DFT results

crystal	symmetry	theory	result
Sc2PdAl	Fm-3m	r2SCAN meta-GGA	interband ε2 (3 eV) 9.3; interband ε2 (5 eV) 12
Na2MnNpTe4	P2/m	r²SCAN+rVV10	states at Fermi level with spin-orbit coupling 0.34 per eV per atom
Sc2MgPd4Zn	R-3m	r2SCAN meta-GGA	mean Bader basin volume (Sc) 10.2 Å³; mean Bader basin volume (Mg) 5.6 Å³; mean Bader basin volume (Pd) 22.7 Å³; mean Bader basin volume (Zn) 13.6 Å³
Ce2NCl3	Ibam	r²SCAN+U	bulk over shear modulus 4.22; longitudinal sound speed 3.72 km/s; transverse sound speed 1.58 km/s; mean sound speed 1.78 km/s; Debye temperature 184 K; minimum lattice thermal conductivity 0.46 W/(m K)